| Formula | Symmetry | Theory | Remark | Heat of formation [eV per atom] |
|---|---|---|---|---|
| rhombohedral Al2Mg3Se6 | R3 | r²SCAN | - | -1.24 |
| HgAl4Sb4S | R3m | LDA | doubtful: it includes the strain energy of another functional's geometry | -0.21 |
| tetragonal BiYO2F2 | P-4m2 | HSE06 | doubtful: it includes the strain energy of another functional's geometry | -2.86 |
| monoclinic AlLiSe2O8 | C2/m | r2SCAN+D3(BJ) | doubtful: it includes the strain energy of another functional's geometry | -1.48 |